Computed values

| crystal | space group | functional | result |
|---|---|---|---|
| Ba₃Cu₃Zn₈ | Immm, no. 71 | r2SCAN meta-GGA | optical reflectivity R at 450 nm 51 %; optical reflectivity R at 550 nm 50 %; optical reflectivity R at 633 nm 57 %; optical reflectivity R at 650 nm 58 % |
| BaZnAs2 | Cmcm | r2SCAN+rVV10 | shortest Zn–As distance 2.52 angstrom; shortest Ba–As distance 3.31 angstrom |